DFT results

Crystal, Symmetry, System, Theory, Defect formation enthalpy ΔHf [eV]
enargite-type copper thiophosphate, -, "neutral Cu vacancy (V(Cu)), Cu-rich conditions", r2SCAN meta-GGA, 0.37
ordered ZnTe₀.₂₅Se₀.₇₅, I-42m, "neutral Se vacancy (V(Se)), Se-rich conditions", r2SCAN+rVV10, 3.76